{"formula": "ordered Ga0.8Al0.2As", "sg": "I-4, tetragonal", "xc": "PET-OMat-S (machine-learned potential)", "volume [Å³/atom]": 24}